CsAl2I6F [Pa-3], (111) surface; r2SCAN (remark: perhaps lowered by a distortion); surface energy: 0.0 J/m2
MgHgSb4 [F222], (100) surface; r2SCAN+rVV10; surface energy: 0.4 J/m2